Computed values

## hcp-Ru(0001)/rocksalt-HfN(001) (4 atomic layers)/hcp-Ru(0001) junction, bottom-up layer order, 5:3:5 surface meshes in the common cell, largest strain 2.3%, in-plane misorientation of close-packed rows 14° between layers 1 and 2 and 14° between layers 2 and 3
r²SCAN results
remark: an idealized interface
net Bader charge per area of the lower Ru: -3.2 e/nm²
net Bader charge per area of the HfN: 6.3 e/nm²
net Bader charge per area of the upper Ru: -3.2 e/nm²

## the hcp Ru(0001) / C54 TiSi2(001) junction, listed from the bottom up, matched at 3:1 surface cells, strained by up to 1%, close-packed rows parallel, with a the shortest axis and c the longest
r²SCAN results
remark: an idealized interface
net Bader charge per area of the lower Ru: -5.2 e/nm²
net Bader charge per area of the upper TiSi2: 5.2 e/nm²